- a free-standing (101) film of 5 cation layers cut from tetragonal (P42/nmc) Hf0.5Zr0.5O2, indexed on a 3.6 × 3.6 × 5.2 Å cell, Hf and Zr in alternate planes, with 1 × (O added as a peroxide) on each face per 45 Å² cell: r2SCAN+rVV10 (remark: not checked against measurements) effective CN in cation plane 1, numbered from the surface inward and averaged over both faces 6.15, effective CN in cation plane 2, numbered from the surface inward and averaged over both faces 7.0, effective CN in cation plane 3, numbered from the surface inward and averaged over both faces 6.9
- slab model of the orthorhombic Pca21 HfO2 (011) surface (free-standing, 8 cation layers), polar axis c, at -3% biaxial strain, bare: r2SCAN+rVV10 (remark: not checked against measurements; it may have no barrier to the lower form; only metastable) ECoN in cation layer 1 (numbered from the positive face of the polarization) 4.7, ECoN in cation layer 2 (numbered from the positive face of the polarization) 5.9, ECoN in cation layer 3 (numbered from the positive face of the polarization) 6.2, ECoN in cation layer 4 (numbered from the positive face of the polarization) 6.6, ECoN in cation layer 5 (numbered from the positive face of the polarization) 6.6, ECoN in cation layer 6 (numbered from the positive face of the polarization) 6.7
- m-ZrO2 (011) slab in vacuum (P21/c, 16 cation layers), bare: r2SCAN+rVV10 (remark: not checked against measurements) effective CN in cation plane 1, numbered from the surface inward and averaged over both faces 5.2, effective CN in cation plane 2, numbered from the surface inward and averaged over both faces 6.4, effective CN in cation plane 3, numbered from the surface inward and averaged over both faces 6.8, effective CN in cation plane 4, numbered from the surface inward and averaged over both faces 6.7, effective CN in cation plane 5, numbered from the surface inward and averaged over both faces 6.8, effective CN in cation plane 6, numbered from the surface inward and averaged over both faces 6.7